Computed values

formula  system  method  remark  energy change on moving Si from the middle of the film to this site (negative if favorable) [eV per Si]
unsupported 6-cation-layer HfO2 (001) slab cleaved from the monoclinic P21/c phase  2×1 cell, bare, doped with 1 Si for Hf per 53 Å² cell, dopants in the outermost cation layer  one-shot HSE06 on r2SCAN+rVV10 orbitals and geometries  the same calculation in r2SCAN+rVV10 missed its lab check; includes a lasting rearrangement of the host  -2.151
a free-standing (001) film of 6 cation layers cut from polar orthorhombic (Pca21) ZrO2  polar axis c, 1×2 cell, with 2 × (OH⁻ added on the positive face and H⁺ added on the negative face), doped with 1 Si for Zr per 53 Å² cell, dopants in the outermost cation layer at the polarization's negative face  r2SCAN+rVV10  this method missed its lab check  -1.879
freestanding (001)-oriented Hf0.5Zr0.5O2 thin film 6 cation layers thick, cut from the ferroelectric orthorhombic Pca2_1 phase  polar axis c, Hf and Zr in alternate planes, 1×2 cell, with 2 × (OH⁻ added on the positive face and H⁺ added on the negative face), doped with 1 Si for Hf per 53 Å² cell, dopants in the outermost cation layer at the polarization's positive face  PBEsol on r2SCAN+rVV10 geometries  the same calculation in r2SCAN+rVV10 missed its lab check; the doped film is only metastable with the dopants in the middle  -1.221